Calculated properties

Ca2CuO3 (dicalcium cuprate) (#71), under biaxial strain of -1% in the (100) plane; optB88-vdW; density of states within about 0.2 eV of the Fermi energy 0.118 states/eV per atom
Ni3Ga2Al (#123); DFT-PBEsol; density of states within about 0.2 eV of the Fermi energy 0.431 states/eV per atom; Drude ħω_p (rms average over x, y and z) 6.821 eV; intraband plasma energy for polarisation parallel to the basal plane 6.971 eV; ħω_p,c 6.511 eV; ρ × λ (directional average) 7.670 10⁻¹⁶ Ω m²; product of resistivity and electron mean free path in the ab plane 7.434 10⁻¹⁶ Ω m²
ScSe (scandium monoselenide) (#187); DFT-PBEsol; density of states within about 0.2 eV of the Fermi energy 1.363 states/eV per atom; Fermi velocity averaged over the Fermi surface 2.311 10⁵ m/s; Voigt–Reuss–Hill shear modulus 59.07 GPa; Young's modulus (Voigt–Reuss–Hill average) 145.4 GPa; elastic tensor component C11 140.7 GPa; elastic tensor component C12 55.01 GPa
ZrMoZn4 (#216), under biaxial strain of +1% in the (111) plane; rMS-RPBEl; density of states within about 0.2 eV of the Fermi energy 0.464 states/eV per atom; strain energy Es 1.638 meV atom⁻¹; avg. in-plane stress (+ = tension) 2.551 GPa
SrAgZn2In (#44); hybrid DFT (HSE06); density of states within about 0.2 eV of the Fermi energy 0.458 states/eV per atom
V4WRu (#65), under biaxial strain of -3% in the (001) plane; hybrid DFT (HSE06); density of states within about 0.2 eV of the Fermi energy 0.388 states/eV per atom; strain energy Es 34.41 meV atom⁻¹; avg. in-plane stress (+ = tension) -14.14 GPa
BaCuZnIn (R3m); TM; density of states within about 0.2 eV of the Fermi energy 0.628 states/eV per atom; Fermi velocity averaged over the Fermi surface 4.375 10⁵ m/s
Rh3CuIn4 (#123); DFT (LDA); density of states within about 0.2 eV of the Fermi energy 0.416 states/eV per atom
PtIr2Cu3 (P-6m2), on the lattice of PtNi2Cu3; rSCAN; density of states within about 0.2 eV of the Fermi energy 0.917 states/eV per atom
ZrNi2Si2 (I4/mmm), on the lattice of TaNi2Si2; DFT (LDA); density of states within about 0.2 eV of the Fermi energy 0.711 states/eV per atom
TiSi (titanium monosilicide) (#123); DFT (r2SCAN); density of states within about 0.2 eV of the Fermi energy 0.481 states/eV per atom; Fermi velocity averaged over the Fermi surface 5.138 10⁵ m/s
Zn8PdPt (P4/m); DFT (r2SCAN); density of states within about 0.2 eV of the Fermi energy 0.199 states/eV per atom
Ti2Rh (#139), under biaxial strain of +1% in the (100) plane; DFT (r2SCAN); density of states within about 0.2 eV of the Fermi energy 0.448 states/eV per atom; Fermi velocity averaged over the Fermi surface 4.228 10⁵ m/s; strain energy Es 3.071 meV atom⁻¹; avg. in-plane stress (+ = tension) 3.113 GPa
AsGa2Al2N5 (#160); TM; density of states within about 0.2 eV of the Fermi energy 0.475 states/eV per atom
YHfCu4Al2 (#187); DFT-PBEsol; density of states within about 0.2 eV of the Fermi energy 0.369 states/eV per atom; Voigt–Reuss–Hill shear modulus 61.24 GPa; Young's modulus (Voigt–Reuss–Hill average) 156.6 GPa; elastic tensor component C11 215.8 GPa; elastic tensor component C12 81.42 GPa; elastic tensor component C13 72.31 GPa
CoPt8 (I4/mmm); DFT (r2SCAN); density of states within about 0.2 eV of the Fermi energy 1.035 states/eV per atom; DOS spin polarization near EF -16.95 %; maximum atom-resolved spin moment 2.344 μB
TiMoS2Te2 (P-6m2); hybrid DFT (HSE06); density of states within about 0.2 eV of the Fermi energy 0.423 states/eV per atom; maximum atom-resolved spin moment 0.056 μB
In2GaTe3 (#164), under biaxial strain of +2% in the (0001) plane; DFT-PBEsol; density of states within about 0.2 eV of the Fermi energy 0.390 states/eV per atom; Drude ħω_p (rms average over x, y and z) 5.656 eV; intraband plasma energy for polarisation parallel to the basal plane 5.729 eV; ħω_p,c 5.506 eV; ρ × λ (directional average) 14.53 10⁻¹⁶ Ω m²; product of resistivity and electron mean free path in the ab plane 13.97 10⁻¹⁶ Ω m²
ScMgPd6 (#123); SCAN; density of states within about 0.2 eV of the Fermi energy 0.907 states/eV per atom
ordered In0.75Al0.25Bi (#160); HISS; density of states within about 0.2 eV of the Fermi energy 0.028 states/eV per atom
Ca2Ir2AlSi (#99); DFT (r2SCAN); density of states within about 0.2 eV of the Fermi energy 0.433 states/eV per atom; Drude ħω_p (rms average over x, y and z) 3.206 eV; intraband plasma energy for polarisation parallel to the basal plane 3.302 eV; ħω_p,c 3.006 eV; ρ × λ (directional average) 21.17 10⁻¹⁶ Ω m²; product of resistivity and electron mean free path in the ab plane 19.86 10⁻¹⁶ Ω m²
HfCrAg (#129); BLYP; density of states within about 0.2 eV of the Fermi energy 0.688 states/eV per atom
ZrVN (#156); DFT (r2SCAN); density of states within about 0.2 eV of the Fermi energy 0.471 states/eV per atom; Fermi velocity averaged over the Fermi surface 2.492 10⁵ m/s; Drude ħω_p (rms average over x, y and z) 2.768 eV; ħω_p,c 3.142 eV; ρ × λ (directional average) 23.51 10⁻¹⁶ Ω m²; product of resistivity and electron mean free path in the ab plane 26.23 10⁻¹⁶ Ω m²
AuCd (#123); DFT-PBEsol; density of states within about 0.2 eV of the Fermi energy 0.247 states/eV per atom; Fermi velocity averaged over the Fermi surface 15.22 10⁵ m/s; Drude ħω_p (rms average over x, y and z) 9.046 eV; intraband plasma energy for polarisation parallel to the basal plane 9.044 eV; ħω_p,c 9.049 eV; ρ × λ (directional average) 9.112 10⁻¹⁶ Ω m²
MoNi6In (#123); SCAN; density of states within about 0.2 eV of the Fermi energy 0.839 states/eV per atom
ScRuNiIn (F-43m); DFT (LDA); density of states within about 0.2 eV of the Fermi energy 0.334 states/eV per atom; Fermi velocity averaged over the Fermi surface 3.797 10⁵ m/s
BaRuAs (#129), under biaxial strain of -1% in the (001) plane; SCAN; density of states within about 0.2 eV of the Fermi energy 0.622 states/eV per atom
RuSi2 (#140), in the CoSi2 lattice; DFT (r2SCAN); density of states within about 0.2 eV of the Fermi energy 0.561 states/eV per atom
Pd3Se2 (#155), pressure: 5 GPa; PBEsol+SOC; density of states within about 0.2 eV of the Fermi energy 0.351 states/eV per atom
Nb3Cu (#65); DFT (LDA); density of states within about 0.2 eV of the Fermi energy 0.730 states/eV per atom; Fermi velocity averaged over the Fermi surface 4.576 10⁵ m/s
half-Heusler CuMgBi, pressure: 3 GPa; WC; density of states within about 0.2 eV of the Fermi energy 0.183 states/eV per atom; Fermi velocity averaged over the Fermi surface 7.852 10⁵ m/s
ordered IrNiGe0.5Si0.5 (#99); LAK; density of states within about 0.2 eV of the Fermi energy 0.867 states/eV per atom